Simulation summary

InGaAl4N6 (space group Cm) / DFT-LDA (remark: doubtful) / hole effective mass (harmonic mean over directions) 0.913 mₑ
α-cristobalite silicon dioxide, at 1.5 GPa / r2SCAN+rVV10 / hole effective mass (harmonic mean over directions) 2.009 mₑ
YSc2In3N6 (space group Cm) / GGA-PBEsol (remark: doubtful) / hole effective mass (harmonic mean over directions) 0.625 mₑ
Ge3Si3N8 (space group Imm2), +2.25% uniaxial strain along [100] / GGA-PBE (remark: doubtful) / hole effective mass (harmonic mean over directions) 0.763 mₑ